Calculations on a-Ge₀.₂₇Si₀.₂₃Te₀.₅Ox with r²SCAN+rVV10 (remark: a learned potential made the glass) yield a density of 4.569 g/cm³, a Young's modulus of 50.8 GPa, a ⟨CN_cation⟩ of 4.09, an average bond distance of 1.826 angstrom and an E_form of -1.67 eV per atom.